Computed values

Si: the Si(001) surface with 1 Ge and 2 Si added, structure 6ba5b3 by PBEsol => E_rel (start = 0) -0.90 eV
HfO2: the (−111) surface of monoclinic HfO2 with 1 N and 3 H added, and 2 O removed, structure 6de324 by PBEsol => E_rel (start = 0) -1.69 eV
SiO2: α-quartz with 2 C, 1 O and 2 H added, structure 342290 by PBEsol => E_rel (start = 0) -7.62 eV